An O atom (neighbours Ga at 1.90 Å (which has 4 O), Ga at 1.93 Å (4 O), Ga at 1.98 Å (4 O); 3.88 Å from the defect) at an O vacancy (charge +2; the missing O was bonded to 3 Ga; nearest metals Ga at 2.0 Å, Ga at 2.1 Å, Ga at 2.5 Å, In at 3.0 Å and Ga at 3.3 Å) in a-InGaO (In:Ga = 1:5) was studied in r2SCAN with half a core hole (remark: such values missed their lab check; a learned potential made the glass), where its oxygen K-edge absorption threshold shift ΔE relative to the same atom in the absence of the defect equals 0.20 eV and its change in oxygen K-edge X-ray absorption centroid energy from that of the same atom without the defect equals -0.14 eV. An O atom (of a hydroxyl; neighbours Ga at 1.84 Å (which has 4 O), In at 2.12 Å (5 O); H at 1.004 Å; 1.0 Å from the defect) at interstitial H (charge +1; as a hydroxyl; nearest metals Ga at 2.4 Å, In at 2.6 Å, Zn at 2.7 Å, Zn at 2.7 Å and Ga at 2.9 Å) in a-InGaZnO4 cooled at a rate of 3 × 10¹² K/s was studied in LAK with a full core hole on r2SCAN geometries (remark: such values missed their lab check; a learned potential made the glass), where its oxygen K-edge absorption threshold shift ΔE relative to the same atom in the absence of the defect equals 2.86 eV and its change in oxygen K-edge X-ray absorption centroid energy from that of the same atom without the defect equals 1.32 eV. Within r2SCAN with a full core hole, an O atom (neighbours Zn at 1.99 Å (which has 3 O), In at 2.13 Å (5 O), In at 2.25 Å (6 O), In at 2.41 Å (5 O); 2.51 Å from the defect) at an O vacancy (charge 0; the missing O was bonded to 2 In and 2 Zn; nearest metals Zn at 1.6 Å, Zn at 1.7 Å, In at 2.0 Å, In at 2.3 Å and Ga at 3.3 Å) in amorphous mixed oxide of indium, gallium and zinc in the atomic proportions 5:1:3 (remark: such values missed their lab check; a learned potential made the glass; the structure isn't a minimum in HSE06) is found to have an oxygen K-edge absorption threshold shift ΔE relative to the same atom in the absence of the defect of -0.58 eV and a change in oxygen K-edge X-ray absorption centroid energy from that of the same atom without the defect of -0.17 eV. Within r2SCAN with half a core hole, an O atom (neighbours Ga at 1.93 Å (which has 3 O), Ga at 1.97 Å (4 O), Zn at 2.10 Å (5 O), In at 2.27 Å (5 O); 2.87 Å from the defect) at an O vacancy (charge 0; the missing O was bonded to 2 Ga and 1 Zn; nearest metals Ga at 1.5 Å, Ga at 1.5 Å, Zn at 2.0 Å, Ga at 2.9 Å and Zn at 3.5 Å) in amorphous mixed oxide of indium, gallium and zinc in the atomic proportions 1:3:2 (remark: such values missed their lab check; a learned potential made the glass) is found to have an oxygen K-edge absorption threshold shift ΔE relative to the same atom in the absence of the defect of -0.47 eV and a change in oxygen K-edge X-ray absorption centroid energy from that of the same atom without the defect of -0.09 eV. Within r2SCAN with a full core hole, an O atom (neighbours Zn at 1.97 Å (which has 4 O), Zn at 1.97 Å (5 O), In at 2.16 Å (5 O), In at 2.21 Å (5 O); 3.61 Å from the defect) at an O vacancy (charge +2; the missing O was bonded to 2 In and 2 Zn; nearest metals Zn at 2.1 Å, Zn at 2.3 Å, In at 2.4 Å, In at 2.4 Å and Zn at 2.8 Å) in a-InZnO (In:Zn = 1:2) (remark: such values missed their lab check; a learned potential made the glass; includes a lasting rearrangement of the glass) is found to have an oxygen K-edge absorption threshold shift ΔE relative to the same atom in the absence of the defect of -0.04 eV and a change in oxygen K-edge X-ray absorption centroid energy from that of the same atom without the defect of 0.04 eV. Within r2SCAN with half a core hole, an O atom (neighbours Zn at 2.08 Å (which has 4 O), In at 2.11 Å (4 O), In at 2.11 Å (5 O), In at 2.35 Å (6 O); 1.98 Å from the defect) at an O vacancy (charge +2; the missing O was bonded to 2 In and 2 Zn; nearest metals Zn at 2.1 Å, In at 2.3 Å, In at 2.3 Å, Zn at 2.4 Å and Zn at 3.5 Å) in amorphous In-Ga-Zn oxide (In:Ga:Zn = 2:1:3) (remark: such values missed their lab check; a learned potential made the glass) is found to have an oxygen K-edge absorption threshold shift ΔE relative to the same atom in the absence of the defect of -0.33 eV and a change in oxygen K-edge X-ray absorption centroid energy from that of the same atom without the defect of 0.01 eV. An O atom (of a hydroxyl; neighbours Ga at 1.86 Å (which has 5 O), In at 2.28 Å (5 O); H at 0.973 Å; 0.97 Å from the defect) at interstitial H (charge +1; as a hydroxyl; nearest metals Ga at 2.5 Å, In at 2.9 Å, In at 2.9 Å, Ga at 3.0 Å and Ga at 3.2 Å) in a-InGaO (In:Ga = 1:2) was studied in r2SCAN with half a core hole (remark: such values missed their lab check; a learned potential made the glass; the structure isn't a minimum in HSE06), where its oxygen K-edge absorption threshold shift ΔE relative to the same atom in the absence of the defect equals 1.94 eV and its change in oxygen K-edge X-ray absorption centroid energy from that of the same atom without the defect equals 1.46 eV. An O atom (neighbours Ga at 1.85 Å (which has 4 O), Ga at 1.91 Å (3 O), Zn at 1.94 Å (4 O); 3.21 Å from the defect) at an O vacancy (charge 0; the missing O was bonded to 3 Ga; nearest metals Ga at 1.4 Å, Ga at 1.7 Å, Ga at 2.4 Å, Zn at 3.4 Å and Zn at 3.7 Å) in amorphous Ga-Zn oxide (Ga:Zn = 1:2) was studied in r2SCAN with a full core hole (remark: such values missed their lab check; a learned potential made the glass; includes a lasting rearrangement of the glass), where its oxygen K-edge absorption threshold shift ΔE relative to the same atom in the absence of the defect equals -0.18 eV and its change in oxygen K-edge X-ray absorption centroid energy from that of the same atom without the defect equals 0.09 eV.